Simulation summary

Compound; System; Method; Remark; Result
antipolar orthorhombic (Pbca) HfO2 with Sc on 12.5% of the cation sites and Nb on 12.5% of the cation sites; stress-free, one quasi-random Hf24Sc4Nb4O64 cell; r²SCAN+rVV10; -; "effective coordination number of Sc 6.7; average bond length of Sc 2.157 angstrom; effective coordination number of Hf 6.8; average bond length of Hf 2.130 angstrom; effective coordination number of Nb 6.6; average bond length of Nb 2.047 angstrom"
tetragonal (P42/nmc) HfO2 with Sc on 6.25% of the cation sites and compensating vacancies on 1.56% of the O sites; clamped to the polar phase's (111) plane at 0% biaxial strain, in its own lowest orientation, one quasi-random Hf30Sc2O63 cell; r²SCAN+rVV10; the tetragonal cell is distorted, and is tetragonal only on average; "effective coordination number of Sc 5.9; average bond length of Sc 2.130 angstrom; effective coordination number of Hf 6.6; average bond length of Hf 2.134 angstrom; effective coordination number of O 3.4; average bond length of O 2.136 angstrom"
antipolar o-Hf0.5Zr0.5O2 (Pbca) with 6.25% Sc cation substitution compensated by 1.56% vacancies on the O sublattice; clamped to the polar phase's (111) plane at +3% biaxial strain, in its own lowest orientation, one quasi-random Hf15Zr15Sc2O63 cell; r²SCAN+rVV10; -; "effective coordination number of Sc 6.2; average bond length of Sc 2.164 angstrom; effective coordination number of Hf 6.7; average bond length of Hf 2.149 angstrom; effective coordination number of Zr 6.6; average bond length of Zr 2.162 angstrom"
(Sc, Ta) co-doped monoclinic HfO2 (P21/c) with 3.12% Sc and 3.12% Ta on the cation sites; stress-free, one quasi-random Hf30ScTaO64 cell; r²SCAN+rVV10; -; "effective coordination number of Sc 6.6; average bond length of Sc 2.149 angstrom; effective coordination number of Hf 6.7; average bond length of Hf 2.125 angstrom; effective coordination number of Ta 6.6; average bond length of Ta 2.042 angstrom"
tetragonal (P42/nmc) phase of HfO2 doped with Sc on 6.25% of cation sites, with 1.56% of the O sites vacant for charge compensation; stress-free, one quasi-random Hf30Sc2O63 cell; r²SCAN+rVV10; -; "effective coordination number of Sc 6.3; average bond length of Sc 2.162 angstrom; effective coordination number of Hf 6.7; average bond length of Hf 2.140 angstrom; effective coordination number of O 3.4; average bond length of O 2.141 angstrom"
perovskite phase of GdScO3; (001) film at -1% biaxial strain, space group P21/m; r²SCAN+rVV10; not checked against measurements; "effective coordination number of Sc 6; maximum atomic displacement of Sc relative to its ideal position 0.00 angstrom; maximum atomic displacement of O relative to its ideal position 0.74 angstrom"
wurtzite GaN doped with Sc (50% of all cation sites), with the dopants filling adjacent c-planes in sequence; stress-free, Ga24Sc24N48 cell; r²SCAN+rVV10; -; "effective coordination number of Sc 4.0; average bond length of Sc 2.059 angstrom; effective coordination number of Ga 4.0; average bond length of Ga 1.990 angstrom; effective coordination number of N 4.0; average bond length of N 2.023 angstrom"
antipolar orthorhombic (Pbca) ZrO2 with Sc on 6.25% of the cation sites, compensating vacancies on 1.56% of the O sites and uncompensated vacancies on 1.56% of the O sites; stress-free, one quasi-random Zr30Sc2O62 cell; r²SCAN+rVV10; -; "effective coordination number of Sc 6.3; average bond length of Sc 2.142 angstrom; effective coordination number of Zr 6.6; average bond length of Zr 2.144 angstrom; effective coordination number of O 3.4; average bond length of O 2.143 angstrom"
wurtzite GaN with Sc on 58.3% of the cation sites; stress-free, one quasi-random Sc28Ga20N48 cell; r²SCAN+rVV10; -; "effective coordination number of Sc 4.1; average bond length of Sc 2.103 angstrom; effective coordination number of Ga 4.0; average bond length of Ga 1.972 angstrom; effective coordination number of N 3.9; average bond length of N 2.039 angstrom"
tetragonal (P42/nmc) ZrO2 with Sc on 6.25% of the cation sites and compensating vacancies on 1.56% of the O sites; clamped to the polar phase's (001) plane at -3% biaxial strain, in its own lowest orientation, one quasi-random Zr30Sc2O63 cell; r²SCAN+rVV10; -; "effective coordination number of Sc 6.1; average bond length of Sc 2.125 angstrom; effective coordination number of Zr 6.7; average bond length of Zr 2.141 angstrom; effective coordination number of O 3.4; average bond length of O 2.141 angstrom"
tetragonal (P42/nmc) HfO2 with Sc on 6.25% of the cation sites, compensating vacancies on 1.56% of the O sites and uncompensated vacancies on 1.56% of the O sites; stress-free, one quasi-random Hf30Sc2O62 cell; r²SCAN+rVV10; the tetragonal cell is distorted, and is tetragonal only on average; "effective coordination number of Sc 5.7; average bond length of Sc 2.171 angstrom; effective coordination number of Hf 6.5; average bond length of Hf 2.129 angstrom; effective coordination number of O 3.4; average bond length of O 2.132 angstrom"
tetragonal (P42/nmc) Hf0.5Zr0.5O2 co-doped with Y on 6.25% and Sc on 6.25% of the cation sites, with compensating vacancies on 3.12% of the O sites; stress-free, one quasi-random Hf14Zr14Y2Sc2O62 cell; r²SCAN+rVV10; -; "effective coordination number of Sc 6.5; average bond length of Sc 2.145 angstrom; effective coordination number of O 3.5; average bond length of O 2.156 angstrom"